DFT results

| Compound | System | Method | Remark | ΔEB(Si 2p) w.r.t. perfect bulk (initial-state approx., 1 atom, 4.5 Å from defect center) [eV] |
|---|---|---|---|---|
| 4H-SiC | nearest-neighbor C_{Si}–Mg_{Si} pair, 4H, q = -2, Si site (4 × C at 1.88–1.89 Å) | r2SCAN | such values missed their lab check | -0.73 |